Simulation summary

[r2SCAN] WC-type MoP: absorptive part of the interband relative permittivity at 0.5 eV = 2.6, absorptive part of the interband relative permittivity at 0.75 eV = 5.0, absorptive part of the interband relative permittivity at 1 eV = 9.4, absorptive part of the interband relative permittivity at 1.25 eV = 8.5, absorptive part of the interband relative permittivity at 1.5 eV = 8.6, absorptive part of the interband relative permittivity at 2 eV = 19